Simulation summary

[DFT-LDA] ordered Mg0.5Hg0.5Se (P3m1), (11-20) facet, 6.4 Å film: calculated Eg (direct) = 1.605 eV
[GGA-PBE] ordered LiCl0.6Br0.4 (R-3m), (11-20) facet, 5.4 Å film (remark: doubtful: it includes the strain energy of another functional's geometry): surface energy γ = 0.34 J/m^2
[PBE+D3(BJ)] InAlPSb (Pmm2): calculated band gap Eg = 0.00 eV
[GGA-PBEsol] In4GaAs2Sb3 (Cm): unit cell dimension a = 14.67 Å, cell parameter along the b axis = 4.444 Å, lattice constant c = 10.86 Å, D_calc = 5.638 g cm⁻³, mean nearest-neighbour (NN) spacing = 2.626 Å, conventional unit cell angle β = 119.7 °
[PBE+D3(BJ)] GaAlN2 (P3m1), neutral Al-on-Ga antisite (site 1 of 2), 32-atom cell: calculated largest Eg near the Fermi energy = 2.780 eV, calculated gap between the highest occupied and lowest unoccupied levels = 2.780 eV
[GGA-PBEsol] Ba2SrTi3O9 (P4mm), neutral Ti vacancy (VTi) (site 1 of 3), 30-atom cell: mean radial displacement of the defect's first coordination shell (positive outward) = 0.101 Å, largest displacement of a host atom = 0.143 Å
[GGA-PBEsol] CuPt-ordered InP0.5As0.5, (11-20) facet, 4.2 Å film: calculated band gap Eg = 1.59 eV
[GGA-PBEsol] TiNbC2 (R-3m), (11-20) surface, 7.7 Å film: surface energy γ = 3.67 J/m^2
[GGA-PBE] MgAl5 (C2/m): mean atomic volume = 17.4 A^3/atom
[GGA-PBE] rock-salt LuBi (Fm-3m), (001) surface, 6.2 Å film (remark: doubtful): DOS near EF (about ±0.2 eV) = 0.086 states/eV per atom
[r²SCAN] WN (P6_3mc), neutral N vacancy (VN), 36-atom cell: DOS near EF (about ±0.4 eV) = 0.647 states/eV per atom
[HSE] Mg4HfZrO8 (C2/m), neutral Hf-on-Mg antisite (HfMg) (4-fold site), 28-atom cell: calculated largest Eg near the Fermi energy = 4.612 eV, calculated gap between the highest occupied and lowest unoccupied levels = 0.790 eV
[HSE06@PBE] ordered Hf0.75Zr0.25O2 (Pmm2): calculated largest Eg near the Fermi energy = 6.366 eV, calculated gap between the highest occupied and lowest unoccupied levels = 6.366 eV
[HSE06@PBE] rutile MgF2 (P4_2/mnm), neutral interstitial H atom (H(i)), 24-atom cell (remark: doubtful): calculated largest Eg near the Fermi energy = 4.025 eV [measured: undoped MgF2 (P42/mnm): band gap = 12.0 eV]
[r²SCAN] SnSiS2Se2 (C2), Cl substituting for Se, 25% Cl: net magnetic moment of the simulation cell (spin only) = 1 μ_B, largest local magnetic moment (spin contribution) = 0.320 μ_B
[MACE-MPA-0 (machine-learned potential)] ZrWC2 (P-6m2): Hill-averaged shear modulus GH = 139.7 GPa, E_VRH = 362.9 GPa, C11 = 496.7 GPa, C12 = 193.3 GPa, C13 = 230.9 GPa, C33 = 410.0 GPa